{"formula": "bilayer α-In2Se3 with oppositely polarized layers (tetrahedral sides inward) in AcBbA BcCaB registry", "case": "under a vertical pressure of 1 GPa, sites lettered from the bottom, anions in capitals", "xc": "DFT (LDA)", "remark": "not checked against measurements; a layer's own planes slip at some shifts, so it may keep its form only by symmetry", "van der Waals gap (distance between facing atomic planes) [Å]": 2.735, "Δφ (electrostatic potential in vacuum, above minus below) [mV]": -18.0, "rigid-layer shear mode frequency [cm⁻¹]": 16.3, "layer-breathing mode (LBM) frequency for rigid layers [cm⁻¹]": 28.4, "average electrostatic potential at the top-layer atoms relative to the bottom-layer atoms [mV]": -19.6}
{"formula": "a parallel bilayer of MoS2 in AbA BcB stacking", "case": "under a vertical pressure of 8 GPa, sites lettered from the bottom, anions in capitals", "xc": "DFT (LDA)", "remark": "not checked against measurements", "van der Waals gap (distance between facing atomic planes) [Å]": 2.446, "Δφ (electrostatic potential in vacuum, above minus below) [mV]": -167.1, "rigid-layer shear mode frequency [cm⁻¹]": 46.3, "layer-breathing mode (LBM) frequency for rigid layers [cm⁻¹]": 75.9, "valence band splitting at the K point (top two bands) [meV]": 200, "average electrostatic potential at the top-layer atoms relative to the bottom-layer atoms [mV]": -161.8}
{"formula": "two-layer PtS2 slab with parallel orientation and AbC-AbC stacking order", "case": "sites lettered from the bottom, anions in capitals", "xc": "DFT (LDA)", "remark": "not checked against measurements", "van der Waals gap (distance between facing atomic planes) [Å]": 2.206, "rigid-layer shear mode frequency [cm⁻¹]": 41.9, "layer-breathing mode (LBM) frequency for rigid layers [cm⁻¹]": 39.0}
{"formula": "0°-aligned PtS2-on-HfS2 heterobilayer in the AbC AbC registry", "case": "sites lettered from the bottom, anions in capitals, strained to a common lattice", "xc": "DFT (LDA)", "remark": "not checked against measurements", "van der Waals gap (distance between facing atomic planes) [Å]": 2.647, "Δφ (electrostatic potential in vacuum, above minus below) [mV]": -144.1, "rigid-layer shear mode frequency [cm⁻¹]": 24.1, "layer-breathing mode (LBM) frequency for rigid layers [cm⁻¹]": 34.7}
{"formula": "an antiparallel bilayer of HfSe2 in AbC AcB stacking", "case": "at -2% biaxial strain, sites lettered from the bottom, anions in capitals", "xc": "DFT (LDA)", "remark": "not checked against measurements; rough, as the gap is nearly or fully closed", "van der Waals gap (distance between facing atomic planes) [Å]": 2.959, "Δφ (electrostatic potential in vacuum, above minus below) [mV]": 24.3, "rigid-layer shear mode frequency [cm⁻¹]": 11.7, "layer-breathing mode (LBM) frequency for rigid layers [cm⁻¹]": 29.4, "average electrostatic potential at the top-layer atoms relative to the bottom-layer atoms [mV]": -0.5}
{"formula": "180°-twisted ZrSe2 bilayer with AbC AcB stacking", "case": "at -2% biaxial strain, sites lettered from the bottom, anions in capitals", "xc": "DFT (LDA)", "remark": "not checked against measurements; rough, as the gap is nearly or fully closed", "van der Waals gap (distance between facing atomic planes) [Å]": 2.910, "Δφ (electrostatic potential in vacuum, above minus below) [mV]": 31.5, "rigid-layer shear mode frequency [cm⁻¹]": 13.1, "layer-breathing mode (LBM) frequency for rigid layers [cm⁻¹]": 35.5, "average electrostatic potential at the top-layer atoms relative to the bottom-layer atoms [mV]": 2.8}
{"formula": "3R-stacked bilayer MoSe2 (AbA BcB)", "case": "at -4% biaxial strain, sites lettered from the bottom, anions in capitals", "xc": "r2SCAN+rVV10", "remark": "not checked against measurements", "van der Waals gap (distance between facing atomic planes) [Å]": 3.329, "Δφ (electrostatic potential in vacuum, above minus below) [mV]": -34.6, "rigid-layer shear mode frequency [cm⁻¹]": 15.3, "layer-breathing mode (LBM) frequency for rigid layers [cm⁻¹]": 28.0, "valence band splitting at the K point (top two bands) [meV]": 37, "average electrostatic potential at the top-layer atoms relative to the bottom-layer atoms [mV]": -32.2}
{"formula": "180°-twisted SnS2 bilayer with AbC AcB stacking", "case": "under a vertical pressure of 8 GPa, sites lettered from the bottom, anions in capitals", "xc": "optB86b-vdW", "remark": "not checked against measurements; sensitive to the choice of valence shells", "van der Waals gap (distance between facing atomic planes) [Å]": 2.305}